Computed values

## In₂ScAlO₆ (No. 187)
GW (G₀W₀@PBE) results
computed minimum direct energy gap: 3.997 eV

## Ba₃Sn₂TiO₉ (No. 123), biaxial ε_∥ = +0.8%, (100) plane
PBEsol results
computed minimum direct energy gap: 1.640 eV

## rock-salt TiN (Fm-3m)
PBE results
bulk modulus B_0: 280 GPa
measured: bulk modulus 318 GPa (rock-salt)

## Y₂Sc₂GaN₅ (No. 8)
PBEsol results
mean distance between the gallium site and the 6 closest atoms: 2.311 Å

## Cu₂NF (No. 115)
PET-OMat-S (machine-learned potential) results
atomic volume: 11.9 Å³/atom

## Ba₂ZrTiO₆ (No. 123)
optB88-vdW results
computed minimum direct energy gap: 1.995 eV

## CuInSnO₄ (No. 26)
PBEsol results
atomic volume: 11.9 Å³/atom

## GeGa₂Te₄ (No. 119)
PBE results
density: 6.128 g/cm^3
mean nearest-neighbour (NN) spacing: 2.814 Å
a-axis lattice constant: 5.856 Å
cell length c: 11.42 Å
mean distance between the gallium site and the 6 closest atoms: 2.886 Å

## K₂PtF₄ (No. 139)
MACE-MPA-0 (machine-learned potential) results
minimum optical phonon frequency ω_min at the Γ point (imaginary modes negative): 19.68 cm^-1

## GaTe (No. 160)
HSE06@PBE results
remark: doubtful: the step to a band edge, which was taken from another method's bands, may not hold here
computed VBM–CBM gap: 0.58 eV
measured: GaTe (monoclinic, C2/m): band gap 1.8 eV (direct)

## InAlP2 (P-4m2)
PBE results
electron effective mass m*: 0.15 mₑ

## LaB₆ (No. 221)
PBE results
remark: without LO-TO splitting
highest optical phonon frequency at Γ: 1254 cm^-1
measured: highest zone-centre phonon 1258 cm⁻¹ (A1g, highest Raman-active mode, Raman scattering)

## SnWO₅ (No. 107), under an applied pressure of 3 GPa
HSE06@PBE results
computed minimum direct energy gap: 4.277 eV

## KSn₂ (No. 227)
r2SCAN results
atomic volume: 31.2 Å³/atom

## gamma-TiAl (P4/mmm), at 6 GPa
PBE results
DOS within ~0.2 eV of E_F: 0.886 states/eV per atom
⟨v_F⟩: 3.735 10⁵ m/s
directionally averaged bare plasma frequency: 4.994 eV
Drude plasma frequency for light polarized in the basal plane: 5.162 eV
intraband plasma frequency ω_p (E ∥ c): 4.641 eV
⟨ρλ⟩ (orientational average): 8.516 10⁻¹⁶ Ω m²

## filled skutterudite CeRu₄P₁₂, under an applied pressure of 6 GPa
MACE-MPA-0 (machine-learned potential) results
remark: without LO-TO splitting
highest optical phonon frequency at Γ: 433 cm^-1

## Sn2C3Si3 (Pm)
PBE results
atomic volume: 17.3 Å³/atom

## Co₂InGe (No. 225)
PET-OMat-S (machine-learned potential) results
remark: without LO-TO splitting
highest optical phonon frequency at Γ: 203 cm^-1

## GaInAlN3 (P3m1)
PET-OMat-S (machine-learned potential) results
elastic constant C44: 102.3 GPa
Voigt-Reuss-Hill Poisson ratio ν_VRH: 0.242
longitudinal wave speed c_L in a polycrystal: 7.236 km/s
isotropic aggregate V_S: 4.219 km/s
Debye temperature from elastic constants: 638.5 K

## Ag₅CuSn₆ (No. 164)
WC results
DOS within ~0.4 eV of E_F: 0.337 states/eV per atom

## YbMg₂Sb₂ (No. 164), biaxial ε_∥ = -1.5%, (0001) plane
PET-OMat-S (machine-learned potential) results
remark: doubtful: it relaxed to a cell whose proportions differ from the given one's by over 8%; without LO-TO splitting
highest optical phonon frequency at Γ: 232 cm^-1

## Li₂Ca₂Mg₂O₅ (No. 164)
PBE results
atomic volume: 10.9 Å³/atom

## PbZnTe2, sheet
PBE0@PBE results
computed minimum direct energy gap: 2.563 eV

## In₄TeSe₂S (No. 160)
PET-MAD-S 1.6+D3(BJ) (machine-learned potential) results
elastic constant C44: 10.08 GPa
Voigt-Reuss-Hill Poisson ratio ν_VRH: 0.275

## GdLiAl₃ (No. 107)
PBEsol results
computed VBM–CBM gap: 0.00 eV

## LaGa₅Al₂O₁₂ (No. 146)
PBEsol results
atomic volume: 10.1 Å³/atom

## InGaPAs (No. 7), 50% unlike-species pairs, P1 ordering
PBE results
ΔE_f: -0.29 eV atom⁻¹

## MoReSe₄ (No. 187), under an applied pressure of 6 GPa
PBE+D3(BJ) results
atomic volume: 17.8 Å³/atom

## In₈P₃As₅ (No. 38), 54% unlike-species pairs, Amm2 ordering
LAK results
remark: doubtful: it includes the strain energy of another functional's geometry
ΔE_f: -0.44 eV atom⁻¹

## BCT-ZnO
PBE results
remark: doubtful
relative permittivity ε_r (electronic contribution, averaged over directions): 5.210
measured: ZnO (wurtzite, P63mc): electronic permittivity 3.72 (low temperature)

## Y₂Co₁₁Ni₆ (No. 166)
PBE results
a-axis lattice constant: 8.329 Å
cell length c: 11.95 Å

## TiMo₃Se₄Te₄ (No. 6)
rev-vdW-DF2 results
computed VBM–CBM gap: 0.00 eV